DFT-r2SCAN predicts that substitutional Ge on an In site with added H near the amorphous HfO2/amorphous In2O3 interface (3.1 Å deep in a-In2O3, measured from interface 1) (remark: one site in one model; includes a wider rearrangement of the stack; its depth differs with its charge; not checked against measurements) has a binding energy relative to interstitial H 4.9 Å into amorphous In2O3, bound positive, Fermi level at the amorphous In2O3 valence band edge of -0.29 eV and a H binding energy relative to interstitial H 4.9 Å into a-In2O3, positive if bound, EF at midgap of a-In2O3 of -0.29 eV.